| Compound | Space group | Case | Method | Remark | Result |
|---|---|---|---|---|---|
| Al9 Ni1 Ru2 Ta4 | P4mm, No. 99 | -1.5% biaxial strain in the (001) plane | DFT (LDA) | - | mean density of states in a window of roughly ±0.4 eV centred on E_F 0.672 states/eV per atom |
| Al1 Ni6 Ti5 | Immm, No. 71 | on the lattice of Ti5Ru6Al | optB88-vdW | - | mean density of states in a window of roughly ±0.4 eV centred on E_F 1.090 states/eV per atom |
| AgInSe2 (silver indium diselenide) | R3m, No. 160 | Pm order with 50% unlike pairs | DFT-PBEsol | - | mean density of states in a window of roughly ±0.4 eV centred on E_F 0.177 states/eV per atom; ΔE relative to the R3m configuration -0.003 meV per atom |
| V10Os | C2/m | - | BLYP | - | mean density of states in a window of roughly ±0.4 eV centred on E_F 1.327 states/eV per atom |
| ordered Hf0.5Zr0.5CoB3 | C2/m, No. 12 | - | DFT-PBEsol | - | mean density of states in a window of roughly ±0.4 eV centred on E_F 0.259 states/eV per atom |
| Ba3Ni2O6 | I4/mmm | -2.4% biaxial strain in the (100) plane, other dimensions held | DFT-PBEsol | - | mean density of states in a window of roughly ±0.4 eV centred on E_F 0.588 states/eV per atom; spin polarization around the Fermi energy 1.54 %; largest atomic spin magnetic moment 0.484 μB; average in-plane stress (tensile positive) -6.588 GPa |
| Au3Ag6Sn2Bi | P3m1 | on the lattice of Ni3Ag6Sn2Bi | r²SCAN+rVV10 | - | mean density of states in a window of roughly ±0.4 eV centred on E_F 0.271 states/eV per atom |
| VPt2SSe5 | P3m1 | spins alternating (10-10) planes | rVV10 | - | mean density of states in a window of roughly ±0.4 eV centred on E_F 0.465 states/eV per atom; largest atomic spin magnetic moment 1.309 μB; ΔE with respect to the FM-initialized state 61.13 meV per V atom |
| Mn2Co3Al | P-3m1 | - | DFT-r2SCAN | - | mean density of states in a window of roughly ±0.4 eV centred on E_F 0.639 states/eV per atom; spin polarization around the Fermi energy 54.52 %; largest atomic spin magnetic moment 2.858 μB |
| MoGa12 | Im-3 | - | DFT-HSE06 | - | mean density of states in a window of roughly ±0.4 eV centred on E_F 0.241 states/eV per atom |
| Ge4 Ni3 Pt1 Rh4 | P-43m, No. 215 | at 9 GPa | r²SCAN+SOC | - | mean density of states in a window of roughly ±0.4 eV centred on E_F 0.414 states/eV per atom |
| ordered MgNi5As1.5P0.5 | C2, No. 5 | -1.5% biaxial strain in the (010) plane | SCAN+rVV10 | - | mean density of states in a window of roughly ±0.4 eV centred on E_F 0.582 states/eV per atom |
| Cr1 S2 Sn1 | R-3m, No. 166 | spins 120° spiral | DFT-PBEsol | - | mean density of states in a window of roughly ±0.4 eV centred on E_F 0.560 states/eV per atom; largest atomic spin magnetic moment 2.473 μB; magnetic energy difference ΔE vs. the FM-start calculation -0.235 meV per Cr atom |
| CaCuCl4 | I4/mcm | - | DFT-PBEsol | doubtful: two programs disagree under PBEsol | mean density of states in a window of roughly ±0.4 eV centred on E_F 0.257 states/eV per atom |
| Au4 Ni3 | I4/mmm, No. 139 | spins alternating (100) planes | DFT-r2SCAN | - | mean density of states in a window of roughly ±0.4 eV centred on E_F 1.137 states/eV per atom; largest atomic spin magnetic moment 0.036 μB |
| Hf2ZrGeS8 | Cmmm | - | rMGGAC | - | mean density of states in a window of roughly ±0.4 eV centred on E_F 0.127 states/eV per atom |
| Co1 Mn2 Mo6 Ni3 | P4mm, No. 99 | - | DFT-PBEsol | - | mean density of states in a window of roughly ±0.4 eV centred on E_F 0.974 states/eV per atom; spin polarization around the Fermi energy -6.05 %; largest atomic spin magnetic moment 1.882 μB |
| Cu2 Mg1 O3 | Pmmn, No. 59 | - | MGGAC | - | mean density of states in a window of roughly ±0.4 eV centred on E_F 0.352 states/eV per atom |
| Ni2 Pd1 Pt2 Ru1 | P4/mmm, No. 123 | - | DFT-PBEsol | - | mean density of states in a window of roughly ±0.4 eV centred on E_F 1.481 states/eV per atom; spin polarization around the Fermi energy -24.71 %; largest atomic spin magnetic moment 0.564 μB; ΔE relative to the I-4m2 configuration 5.183 meV per atom |
| Co3 Fe1 Ni12 | P4/mmm, No. 123 | - | DFT-r2SCAN | - | mean density of states in a window of roughly ±0.4 eV centred on E_F 1.003 states/eV per atom; spin polarization around the Fermi energy -72.03 %; largest atomic spin magnetic moment 3.111 μB |
| Au1 Cu3 In5 Sn3 | Cm, No. 8 | - | HSE03 | - | mean density of states in a window of roughly ±0.4 eV centred on E_F 0.302 states/eV per atom |
| NbCrPt14 | P-1 | - | r²SCAN+rVV10 | - | mean density of states in a window of roughly ±0.4 eV centred on E_F 0.988 states/eV per atom; spin polarization around the Fermi energy 16.49 %; largest atomic spin magnetic moment 3.044 μB |
| Ru1 V10 | C2/m, No. 12 | +1% biaxial strain in the (001) plane | DFT-PBEsol | - | mean density of states in a window of roughly ±0.4 eV centred on E_F 1.268 states/eV per atom; E_strain 1.575 meV per atom; average in-plane stress (tensile positive) 1.871 GPa |
| Pt1 Y2 | Pnma, No. 62 | +2% biaxial strain in the (100) plane | OFR2 | - | mean density of states in a window of roughly ±0.4 eV centred on E_F 0.945 states/eV per atom |
| ordered Ta0.25Nb0.75N | Pmm2, No. 25 | - | DFT-r2SCAN | - | mean density of states in a window of roughly ±0.4 eV centred on E_F 0.186 states/eV per atom |
| La4 Pd1 Pt3 Si4 | C2, No. 5 | -1% biaxial strain in the (001) plane | mBEEF | - | mean density of states in a window of roughly ±0.4 eV centred on E_F 0.612 states/eV per atom |
| Co1 Fe5 Pd6 | Immm, No. 71 | - | DFT-PBEsol | - | mean density of states in a window of roughly ±0.4 eV centred on E_F 0.780 states/eV per atom; spin polarization around the Fermi energy -60.39 %; largest atomic spin magnetic moment 2.998 μB |
| MnAu2In | Pmmm | - | TM | - | mean density of states in a window of roughly ±0.4 eV centred on E_F 0.477 states/eV per atom; largest atomic spin magnetic moment 3.856 μB |
| Ag1 Cu1 Ni12 Zn2 | Cmmm, No. 65 | -2.25% biaxial strain in the (001) plane | DFT-PBEsol | - | mean density of states in a window of roughly ±0.4 eV centred on E_F 1.321 states/eV per atom; spin polarization around the Fermi energy -40.96 %; largest atomic spin magnetic moment 0.465 μB; E_strain 11.54 meV per atom; average in-plane stress (tensile positive) -7.534 GPa |
| Nb1 Ta1 V5 | P-1, No. 2 | at 10 GPa | DFT-HSE06 | - | mean density of states in a window of roughly ±0.4 eV centred on E_F 1.101 states/eV per atom |
| Fe1 Rh2 Te4 | P-1, No. 2 | - | DFT-r2SCAN | - | mean density of states in a window of roughly ±0.4 eV centred on E_F 0.476 states/eV per atom; largest atomic spin magnetic moment 3.100 μB |
| SrCuZnAs2 | F222 | F222 order | vdW-DF2 | - | mean density of states in a window of roughly ±0.4 eV centred on E_F 0.369 states/eV per atom |